DFT results

## scheelite-type ScVO4 (I41/a), Nb substituting for Sc, 1 in 8
DFT-PBEsol results
substitution energy E_sub: 2.91 eV

## MgTiTa2O8 (C2), Nb substituting for Ti, 1 in 4
DFT-PBEsol results
substitution energy E_sub: 2.19 eV

## MgPtSi (Pnma), substitutional tin impurity at the silicon site, 1-in-16 replacement
DFT-HSE06 results
substitution energy E_sub: 0.61 eV

## As₅B₆Sb (Pm), substitutional gallium impurity at the boron site (site 6 of 6), 1-in-24 replacement
DFT-PBEsol results
substitution energy E_sub: 0.59 eV

## Mo₂S₈WZr (P6̄m2), substitutional chromium impurity at the molybdenum site, 1-in-6 replacement
rVV10 results
substitution energy E_sub: 0.96 eV

## FeIr₂Pt (I4̄m2), substitutional manganese impurity at the iron site, 1-in-8 replacement
PET-OMat-S (machine-learned potential) results
substitution energy E_sub: -0.41 eV

## Bi₂O₂Se (I4/mmm), substitutional indium impurity at the bismuth site, 1-in-10 replacement
DFT (LDA) results
remark: doubtful: it includes the strain energy of another functional's geometry
substitution energy E_sub: -0.01 eV

## rocksalt NNp, substitutional titanium impurity at the neptunium site, 1-in-16 replacement
DFT-r2SCAN results
remark: doubtful
substitution energy E_sub: 0.16 eV

## Cd₃Mg₅S₈ (P4̄), substitutional gold impurity at the cadmium site (site 1 of 2), 1-in-6 replacement
DFT-PBEsol results
remark: doubtful: the cell isn't fully relaxed
substitution energy E_sub: 2.47 eV

## As₃InPd₄Sr₂ (C222), substitutional lanthanum impurity at the strontium site, 1-in-6 replacement
DFT-r2SCAN results
substitution energy E_sub: -0.82 eV

## ClIRb (P1̄), substitutional calcium impurity at the rubidium site, 1-in-10 replacement
BEEF-vdW results
remark: doubtful: it includes the strain energy of another functional's geometry
substitution energy E_sub: -1.30 eV

## InAl2P3 (P3m1), Zn substituting for Al (site 4 of 4), 1 in 16
DFT-HSE06 results
remark: doubtful: it includes the strain energy of another functional's geometry
substitution energy E_sub: 1.70 eV

## Al₂As₂InN (Cm), substitutional sulfur impurity at the nitrogen site, 1-in-6 replacement
r²SCAN+rVV10 results
substitution energy E_sub: -0.55 eV

## gamma-Ni₂O₄Si, substitutional iridium impurity at the silicon site, 1-in-4 replacement
DFT-r2SCAN results
substitution energy E_sub: 8.86 eV

## Fe2Si3 (P-3m1), Al substituting for Fe, 1 in 18
DFT-HSE06 results
substitution energy E_sub: -0.69 eV

## BW₂ (I4/mcm), substitutional selenium impurity at the boron site, 1-in-8 replacement
SevenNet-0 (machine-learned potential) results
substitution energy E_sub: 3.89 eV

## CaMg8Y3 (P3m1), Ti substituting for Y (next to 3 Ca, 12 Mg and 1 Y), 1 in 9
BLYP results
remark: doubtful: it includes the strain energy of another functional's geometry
substitution energy E_sub: 1.43 eV

## SnTi₂ (P6₃/mmc), substitutional antimony impurity at the tin site, 1-in-12 replacement
rMS-RPBEl results
remark: doubtful: it includes the strain energy of another functional's geometry
substitution energy E_sub: -0.10 eV

## Na₂PdS₂ (Cmc2₁), substitutional oxygen impurity at the sulfur site (5-fold site), 1-in-20 replacement
MACE-MPA-0 (machine-learned potential) results
substitution energy E_sub: -0.15 eV

## C15 Cr₂Nb, substitutional antimony impurity at the chromium site, 1-in-16 replacement
DFT-PBEsol results
substitution energy E_sub: -0.04 eV

## Pb₆S₅Se (P3̄m1), substitutional tellurium impurity at the sulfur site (site 2 of 3), 1-in-15 replacement
SevenNet-0 (machine-learned potential) results
substitution energy E_sub: 0.43 eV

## BFeTa (P31m), substitutional carbon impurity at the boron site (6-fold site), 1-in-9 replacement
DFT-PBEsol results
substitution energy E_sub: 1.32 eV

## K2ScTlCl6 (R3), Sr substituting for K (site 1 of 2), 1 in 8
r²SCAN+rVV10 results
substitution energy E_sub: -0.23 eV

## rocksalt CZr (Fm3̄m), substitutional lead impurity at the zirconium site, 1-in-16 replacement
DFT-PBEsol results
substitution energy E_sub: 7.71 eV